First-principles data

Task: estimate the DFT-HSE06 result for CdZn3O4 in Pm (+3% biaxial strain in the (001) plane) (remark: doubtful: it includes the strain energy of another functional's geometry).
Answer: E_strain 23.72 meV/atom

Q: What does MEAM (force field) give for wurtzite AlN in P63mc (ε_[0001] = +0.5%, uniaxial)?
A: The E_strain is 0.194 meV/atom and the uniaxial stress (+ tensile, − compressive) is 1.211 GPa.

Task: estimate the GFN1-xTB (tight binding) result for rhombohedral Co3IrSi4 in R3 (ε_[0001] = -1%, uniaxial).
Answer: E_strain 0.593 meV/atom and uniaxial stress (+ tensile, − compressive) -1.553 GPa

Q: What does DFT (LDA) give for half-Heusler HfNiSn in F-43m (-4.5% uniaxial strain along [111], other dimensions held)?
A: The E_strain is 32.70 meV/atom and the uniaxial stress (+ tensile, − compressive) is -13.27 GPa.

Q: What does DFT-r2SCAN give for a sheet of SnO (-1% uniaxial strain along a shortest lattice vector)?
A: The E_strain is -0.028 meV/atom and the 2D uniaxial stress σ (positive in tension) is -0.011 N/m.

Task: estimate the PBEsol+U result for Mg3CdZn2O6 in Cm (-1.2% biaxial strain in the (001) plane) (remark: doubtful: it includes the strain energy of another functional's geometry).
Answer: E_strain -0.109 meV/atom

Task: estimate the PET-OMAD-S (machine-learned potential) result for orthorhombic Zn2MgTe3 in Imm2 ((001)-plane biaxial strain: +2%).
Answer: E_strain 3.690 meV/atom and average in-plane stress (σxx + σyy)/2 (tensile > 0) 0.977 GPa

Task: estimate the DFT-r2SCAN result for rhombohedral Sn3SiO8 in R-3 (ε_[11-20] = +1%, uniaxial).
Answer: E_strain 1.015 meV/atom and uniaxial stress (+ tensile, − compressive) 3.462 GPa

Q: What does DFT-PBE give for orthorhombic Ge2N2O in Cmc21 ((001)-plane biaxial strain: +1%)?
A: The E_strain is 1.698 meV/atom and the average in-plane stress (σxx + σyy)/2 (tensile > 0) is 1.902 GPa.

Q: What does MACE-MPA-0 (machine-learned potential) give for rhombohedral ZnCdTe2 in R3m (ε_[11-20] = +1%, uniaxial)?
A: The E_strain is 0.420 meV/atom and the uniaxial stress (+ tensile, − compressive) is 0.403 GPa.

Task: estimate the MACE-MPA-0 (machine-learned potential) result for tetragonal Ni6CoFe7 in P4/mmm (ε_[001] = +2.4%, uniaxial).
Answer: E_strain 3.853 meV/atom and uniaxial stress (+ tensile, − compressive) 4.603 GPa

Q: What does MACE-MPA-0 (machine-learned potential) give for tetragonal Ni2BaPAs in P4mm (ε_[110] = +1.6%, uniaxial)?
A: The E_strain is 1.251 meV/atom and the uniaxial stress (+ tensile, − compressive) is 1.294 GPa.